Calculated properties

r²SCAN on HSE06 geometries run on Ga1 P1, vacancy–nitrogen defect pair (V_Ga–N_P), charge -2, spin 1/2, about C1 symmetry, nucleus: P with 4 Ga at 2.36 to 2.38 Å, 3.94 Å from the atom with the most spin (remark: the isotropic part lacks core polarization) finished: isotropic hfcc a(³¹P) = 26.4 MHz, dipolar ³¹P hyperfine coupling T (A∥ = A_iso + 2T) = 10.9 MHz